Formula, System, Theory, Remark, "Infrared intensity I_⊥ (per cell, field perpendicular to the surface plane) [km/mol]"
"SiO2(101) (α-cristobalite, 4.9 single silanols/nm²)", "band of the O-H stretch of hydrogen-bonded OH bonded to Si (one mode per cell) at the reacting site after the step O-SiMe3* + AlMe2(OiPr) → O-AlMe(OiPr)* + SiMe4 (earlier: SiMe3(NMe2) binds at O-H and loses NMe2 as HNMe2), cell area 1.6 nm²", r2SCAN+rVV10, not checked against measurements; the product may have lower forms, 430